First-principles data

SrRbBr₂Cl [Cmcm, #63] by r²SCAN+rVV10 → effective mass of electrons along the crystallographic a axis 0.34 mₑ, b-axis electron effective mass 0.46 mₑ, me*[001] 0.49 mₑ
MgGeS₃ [C2/m, #12] by r²SCAN+rVV10 → b-axis electron effective mass 0.17 mₑ, effective electron mass at 7° to the [101] direction 0.57 mₑ, effective electron mass at 20° to the [10−1] direction 3.3 mₑ
TmKSiS₄ [P2₁, #4] by r2SCAN → b-axis electron effective mass 0.84 mₑ, electron effective mass along a direction 2° from [100] 1.0 mₑ, me* at 2° from the ab-plane normal 9.1 mₑ
Tl2RuF6 [C2/m] by r2SCAN → effective mass of conduction electrons along a direction inclined 2° to the reciprocal lattice vector a* 17 mₑ, b-axis electron effective mass 42 mₑ